crystal & space group & method & mean atomic volume [A^3/atom] \\
\hline
GaKSiS₄ & I4̄ & SCAN & 24.8 \\